Simulation summary

With B3LYP-D4/C-PCM, we obtain for the third transition structure for aqueous oxidation of the Ga-Sb bond in Ga(OH)₂(H₂O)-SbH₂ (GaSb cluster) by Br₂ (3 further explicit waters, etchant at 1 mol/L, multistep oxidation; at this point: Ga-Sb breaks) a length of the Ga–Sb bond to the leaving group of 3.112 Å and a magnitude of the imaginary frequency ν‡ of 66 cm^-1. Calculations on an N atom (in a molecule with no bond to the surface; bonded to 2 H and C) of intact adsorbed aniline on Ru(0001) surface with a monolayer of hydrogen adsorbed at fcc hollow sites (at a coverage of 0.99/nm²) with PBEsol ΔSCF on r2SCAN+rVV10 geometries (remark: not checked against measurements) yield a core-level N 1s binding-energy shift (relative to N bonded to 2 H and C in gaseous aniline, after adding the adsorbate-free surface's work function) of -1.28 eV. With optB88-vdW//rev-vdW-DF2, we obtain for the reaction NiCp(NO)* → Ni(cyclo[CCHCHCHCH])(NO)* + H* on Ni/Si-terminated NiSi(111) precovered with 2.6 Si per nm² (A = 1.16 nm²) (remark: the same calculation in rev-vdW-DF2 missed its lab check on clean surfaces' barriers; it binds differently on the clean surface) a transition-state energy relative to that on the clean surface, both referenced to the gas phase of 0.46 eV. With r2SCAN on HSE06 geometries, we obtain for the Ca_Ga–In_Ga complex in monoclinic gallium oxide (charge 0, spin 1/2, on the Ga site with 6 O at a mean 2.00 Å and the Ga site with 6 O at a mean 2.00 Å, about C1 symmetry, nucleus: Ca with 6 O at 2.14 to 2.32 Å, part of the defect, 2.32 Å from the atom with the most spin) (remark: the isotropic part lacks core polarization) an isotropic hyperfine coupling constant a_iso of ⁴³Ca of 2.63 MHz and an anisotropic ⁴³Ca hyperfine constant b (A∥ = a + 2b) of -0.30 MHz. Calculations on a Zn atom (bonded to 4 O; 2.03 Å from the defect) at an O vacancy (charge +2; the missing O was bonded to 1 In and 2 Zn; nearest metals Zn at 2.0 Å, Zn at 2.1 Å, In at 2.3 Å, Zn at 3.2 Å and In at 3.6 Å) in amorphous indium zinc oxide with an atomic In:Zn ratio of 5:1 with LAK on r2SCAN geometries (remark: such values missed their lab check; a learned potential made the glass) yield a ⁶⁷Zn quadrupolar coupling constant C_Q of -27.8 MHz. Calculations on Ga solute in zirconium nitride (Fm3̄m) (chemical potentials bounded by the elemental phases or spontaneous vacancy formation, competing compounds not considered) with DFT (r2SCAN) (remark: this method missed its lab check) yield an activation energy for N-vacancy-mediated diffusion at equilibrium under Zr-rich conditions, referenced to the most stable site of 3.15 eV and a Q (V_N mechanism, equilibrium, N-rich, from the most stable site) of 8.69 eV. With ωB97M-V//ωB97X-D3(BJ), we obtain for the gas-phase oxidative addition Pt(CH3)2(CO)2 + Si2H6 → Pt(SiH3)2(CH3)2(CO)2 an Eckart-barrier tunneling enhancement factor at the highest saddle point at 100 °C of 1, an Eckart-barrier tunneling enhancement factor at the highest saddle point at 200 °C of 1, an Eckart-barrier tunneling enhancement factor at the highest saddle point at 300 °C of 1 and an Eckart-barrier tunneling enhancement factor at the highest saddle point at 400 °C of 1. With ωB97M-V//ωB97X-D3(BJ), we obtain for the gas-phase dissociation GaMe(NMe2)2⁺ → GaMe(NMe2) + NMe2⁺ (rearranged) (remark: not checked against measurements) an energy of dissociation at 0 K of 1.67 eV. Calculations on an ordered monolayer of the aminosilane C10H12F5NSi (O-H* + R-SiMe2(NMe2) → O-SiMe2R* + HNMe2, R = pentafluorophenyl) on hydroxyl-terminated α-Al₂O₃(0001) (bridging OH, 15.3 nm⁻²) (packing density 3.41 molecules/nm², 2 per supercell) with optB88-vdW on rev-vdW-DF2 geometries (remark: not checked against measurements; includes a rearrangement of the surface) yield a ΔE_rxn per molecule (vs uncoated surface + gas, negative if favourable) of 0.82 eV. With r2SCAN ΔSCF on r2SCAN+rVV10 geometries, we obtain for a surface O atom (bonded to H and Si, and to Fe of the adsorbate; 0.1 Å above the adsorbate-free surface's top heavy atom) beside the adsorbed product of the step O-Fe(C5H5)* + H2S → O-Fe(SH)* + CpH (earlier: FeCp2 binds at O-H and loses Cp as CpH) on α-cristobalite SiO2(101) with 4.9 single silanols per nm² (coverage 0.61 per nm²) (remark: its lab check passed, but had no case like this; the product may have lower forms) an O 1s binding energy (referenced to the vacuum level of the adsorbate-free surface, calibrated to one measured line) of 540.13 eV, an O 1s binding energy shift relative to the substrate peak of 2.16 eV, an O 1s XPS shift due to initial-state effects, measured from the substrate's own peak of 1.83 eV and a relaxation contribution to the O 1s chemical shift with respect to the substrate peak of 0.33 eV. With HSE06 on r2SCAN geometries, we obtain for Li_i at the Ga core of the Lomer edge dislocation in gallium arsenide (F4̄3m) (Burgers vector 1/2⟨110⟩, line along ⟨110⟩, glide plane (001), core structure: 5/7 ring, one defect per 16.0 Å of line) (remark: the same calculation in r2SCAN missed its lab check in Si; includes the potential of a charged line, which depends on the cell; the crystal between the cell's cores is strongly sheared) a binding energy to the dislocation (positive = attractive) at a Fermi level 0.28 eV above the VBM of 0.65 eV and a binding energy to the dislocation (positive = attractive) at a Fermi level 0.69 eV above the VBM of 0.65 eV. Calculations on vanadium incorporated on the titanium sublattice in tetragonal strontium titanate (charge 0, spin 1/2, about C1 symmetry, nucleus: O with 2 Ti at 1.90 to 2.00 Å and 2 Sr at 2.69 to 2.72 Å, 4.29 Å from the atom with the most spin, mean of 2 alike) with hybrid DFT (HSE06) (remark: some of the distortion may be the host's own) yield an a_iso(¹⁷O) of -0.29 MHz, an anisotropic part b of the ¹⁷O hyperfine interaction (A∥ = a_iso + 2b) of -0.51 MHz, an electric quadrupole interaction constant eQV_zz/h of O-17 of -1.17 MHz, an EFG asymmetry (Vxx − Vyy)/Vzz of 0.16, an integrated spin magnetization in the atom's Voronoi volume of 0.003 electrons and a p contribution to the site's PAW-sphere spin magnetisation of 0.002 electrons. With HISS, we obtain for a Si vacancy near the interface of pseudomorphic Ge on Si(001) (7.5 Å into the Si from interface 1, at a site bonded to 4 Si, Fermi level at the VBM of Ge, against Si) (remark: one site in one model; not checked against measurements) an E_form(q = 0) of 4.85 eV, an E_form(q = -1) of 4.73 eV and an E_form(q = -2) of 4.90 eV. Calculations on the second transition state of water attack on the SiO₂ model cluster Si(OSiH₃)₂(OH)-OH in aqueous solution (Si–O cleavage pathway) (3 further explicit waters, in pure water, associative path; at this point: 2 H transfers) with ωB97M-V/SMD//B3LYP-D4 yield a bond order (Wiberg) of the Si–O linkage to the departing fragment of 0.65, an IAO atomic charge at the Si centre of 1.86 e and an IAO-derived partial atomic charge on the O being displaced of -0.88 e. With rev-vdW-DF2, we obtain for BH₂(ads) on Cl-precovered Rh(211) with an Cl areal density of 5.6 × 10^14 cm⁻² (A = 1.07 nm²) a net atoms-in-molecules (AIM) charge of the adsorbate of 0.15 e, a Δφ on adsorption of -0.12 eV and a harmonic ν_max of the adsorbate of 1653 cm^-1. With DFT (r2SCAN), we obtain for the fcc Cu Σ5(310)[001] symmetric tilt grain boundary with substitutional Si (0 K tensile test normal to the GB at fixed cross section, one Si solute per 0.20 nm² of GB, bicrystal model with 40 sites, 3.6 Å smallest width and 12 Å GB spacing, elongation relative to the clean bicrystal, tension positive) (remark: not fully relaxed) a normal stress under 13.5% tensile strain of 10.5 GPa and a normal stress under 15% tensile strain of 10.4 GPa. With DFT (r2SCAN), we obtain for an O atom (bonded to 3 In and 1 Zn; 3.49 Å from the defect) at interstitial H (charge +1; as a hydroxyl; nearest metals Zn at 2.4 Å, Zn at 2.6 Å, In at 2.7 Å, In at 2.9 Å and In at 2.9 Å) in amorphous In-Zn oxide (In:Zn = 2:1) (remark: such values missed their lab check; a learned potential made the glass) an electric quadrupole coupling constant C_Q of the O-17 nucleus of 1.22 MHz and an electric-field-gradient (EFG) asymmetry η of 0.87. With rev-vdW-DF2//r2SCAN+rVV10, we obtain for the reaction SiH3CH3(g) → SiH3* + CH3* (dissociative adsorption) at two top atoms that face each other across a trough (bare Si and bare Si) on Si(110) surface with its remaining dangling bonds terminated by H (surface supercell of 1.25 nm²) (remark: r2SCAN+rVV10 missed its lab check on barriers) an activation energy from the adsorbed state of 0.50 eV, a TS energy vs. separated reactants of 0.25 eV, an activation energy of the reverse reaction of 2.46 eV and an overall energy barrier (largest rise from any state to a later one) of 0.50 eV. Calculations on an ordered monolayer of the alkyne C14H26 (R-C≡CH → RCC* + ½ H2, R = dodecyl) on pristine Au(111) (packing density 5.49 molecules/nm², 2 per supercell) with optB88-vdW on rev-vdW-DF2 geometries (remark: not checked against measurements; noisy by about 0.05 eV; without the herringbone reconstruction) yield a WF of the uncoated surface of 5.49 eV. With ωB97M-V//r2SCAN+rVV10, we obtain for the ligand transfer F* + SiI4 → I* + SiFI3, which hands I to a top La atom (originally bonded to 9 F) on LaF₃(0001) surface (cell area 1.33 nm²) (remark: not checked against measurements) an adsorption energy of the unreacted molecule (negative = exothermic) of -0.84 eV. With PBEsol ΔSCF on r2SCAN+rVV10 geometries, we obtain for a C atom (bonded to 3 H and Si; one of 3 alike) of intact adsorbed SiMe3Cl on bare anatase TiO2(101) (coverage 0.86 per nm²) (remark: its lab check passed, but had no case like this; at best metastable, as a reacted form is lower) a C 1s binding energy (referenced to the vacuum level of the adsorbate-free surface, calibrated to one measured line) of 290.07 eV. Calculations on the N_O–N_O complex in HZO (Pc) (polar orthorhombic phase, Hf and Zr in alternate (001) planes, charge +3, spin 1/2, on the O site with 2 Hf and 1 Zr at a mean 2.11 Å and the O site with 2 Hf and 2 Zr at a mean 2.19 Å, about C1 symmetry, nucleus: O with 1 Hf at 2.01 Å and 2 Zr at 2.05 to 2.13 Å, 2.89 Å from the atom with the most spin) with r2SCAN on HSE06 geometries yield an integrated spin magnetization in the atom's Voronoi volume of 0.016 electrons. Calculations on single-atom Zn on monolayer h-BN with DFT-PBEsol (remark: the same calculation in r2SCAN+rVV10 missed its lab check on barriers; a barrier under about 0.01 eV isn't resolved) yield a lowest-barrier direction's hop activation energy of 0.006 eV. Calculations on the addition of H₂O to aqueous [Sb(H₃SiO₄)(OH)₂] with loss of H⁺ to form [Sb(H₂SiO₄)(OH)₂(H₂O)]⁻ (ligand, in any protonation state: silicate) with ωB97M-V/C-PCM//B3LYP-D4 with no outer waters and a literature proton hydration energy (remark: the same calculation in ωB97M-V/SMD missed its lab check) yield an acid dissociation constant (pKa) at 25 °C of 12.1. Calculations on the Ca_Y–N_O complex in cubic yttrium oxide (lowest-energy configuration for each charge state) with hybrid DFT (HSE06) (remark: the supercell may bias an open shell's anisotropy; not checked against measurements) yield a lower bound over defect orientations of the formation energy change per unit tensile biaxial strain in the (001) plane, charge -1, Fermi level at VBM of -72 meV/%, an upper bound over defect orientations of the formation energy change per unit tensile biaxial strain in the (001) plane, charge -1, Fermi level at VBM of -46 meV/%, a strain sensitivity of the defect formation energy under [110] uniaxial tensile stress, signed minimum over orientations (q = -1, Fermi level at VBM) of -44 meV/% and an upper limit over orientations of the formation energy vs. tensile strain slope, uniaxial stress along [110], charge -1, Fermi energy at the valence band edge of -14 meV/%. With hybrid DFT (HSE06), we obtain for Rh_Hf in baddeleyite-type hafnium oxide (charge +1, spin 1, about C1 symmetry, nucleus: O with 1 Rh at 2.14 Å and 3 Hf at 2.17 to 2.37 Å, 2.14 Å from the atom with the most spin) a p contribution to the site's PAW-sphere spin magnetisation of 0.024 electrons. With a mean-field microkinetic model on RPBE//rev-vdW-DF2 (worse than guessing on published processes), we obtain for thermal (non-plasma) ALD of TiSi₂ on the Si/Ti-terminated C54-TiSi₂(131) surface (lattice axes a < b < c), Ti(CH₃)Cl₃ first, then SiH₃Cl (doses: 10 Pa for 2 s then 100 Pa for 10 s, with 5 s purges) (remark: this model missed its lab check; growth from the precursor alone may be false; the model has no sink for the precursor's carbon, so any that stays limits growth; saturation is unsure, as dense layers rebuild the surface; no growth of TiSi2, with solid C favoured; that may be false, as this functional puts deposition too far uphill) a net Si GPC at 100 °C of 0.00 atoms/nm², a net Ti GPC at 100 °C of 0.00 atoms/nm², a net Si GPC at 200 °C of 0.0078 atoms/nm², a net Ti GPC at 200 °C of 0.00 atoms/nm², a net Si GPC at 300 °C of 0.00 atoms/nm² and a net Ti GPC at 300 °C of 0.00 atoms/nm². Calculations on the aqueous half-reaction [TiCl(OH)(H2O)4]²⁺ + H⁺ + e⁻ ⇌ [TiCl(H2O)5]²⁺ with ωB97M-V/C-PCM//B3LYP-D4 with no outer waters (remark: the same calculation in ωB97M-V/SMD missed its lab check) yield a standard reduction potential vs. SHE of 0.77 V. Calculations on the sublimation 1/2 Li2(hmds)2(C5H10O)2(s) → LiC11H28NOSi2(g) (C5H10O has SMILES C1CCOCC1) (molecular crystal, space group P21/c, Z = 4 in the primitive cell) with r2SCAN-D4//rev-vdW-DF2 (remark: the same calculation in rev-vdW-DF2 missed its lab check on differences between like compounds) yield a ΔE_sub (static, no vibrations) of 161.8 kJ/mol and an enthalpy of sublimation at 298 K, estimated as the static sublimation energy minus 2RT of 156.9 kJ/mol. Calculations on a Zn atom (neighbours O at 1.99, 2.02 and 2.04 Å; H at 1.71 Å; nearest metal Zn at 2.90 Å; 1.71 Å from the defect) at an O vacancy with one H 3.0 Å away (charge 0; as H on metal; the missing O was bonded to 2 Ga and 2 Zn; the metals nearest to the vacant site are Ga at 1.9 Å, Zn at 2.1 Å, Ga at 2.1 Å, Zn at 3.2 Å and Ga at 3.2 Å) in amorphous Ga-Zn oxide (Ga:Zn = 2:1) with DFT (r2SCAN) (remark: not checked against measurements; a learned potential made the glass; the isotropic part lacks core polarization; this form is never the stable one in HSE06) yield an isotropic HFCC of ⁶⁷Zn of 47.4 MHz, a ⁶⁷Zn hyperfine coupling Axx (smallest-magnitude principal value) of 44.3 MHz, a principal ⁶⁷Zn hyperfine coupling constant of intermediate magnitude of 45.4 MHz and a largest-magnitude principal component of the zinc-67 hyperfine interaction of 52.5 MHz. With DFT (r2SCAN), we obtain for P63mc GaN containing 1.2×10²¹ cm⁻³ of Zr_Ga substitutional defects (2.78% of Ga sites) (neutral dopants in a periodic supercell, undoped r2SCAN lattice parameters, without SOC) (remark: the same calculation in HSE06 missed its lab check) an EF − E_VBM of 3.686 eV, a doping-induced increase in optical bandgap of 1.548 eV, a m*_opt (electrons) of 0.481 m_e and an ωp (unscreened) of 1.87 eV. With harmonic transition-state theory on RPBE//rev-vdW-DF2, we obtain for the reaction Si3H8* → SiH3SiH2SiH2* + H* on Si-terminated MnP-type RhSi(011) (axes b < a < c) precovered with 8.8 Cl per nm² (1.58 nm² cell) (remark: the barrier may be too low, as DFT didn't follow the whole path) a log10 of the reverse reaction rate per site in s⁻¹ at unit coverages and 300 °C of 5.6 and a log10 of the reactive uptake coefficient at 300 °C, excluding site blocking by the layer of -14.8.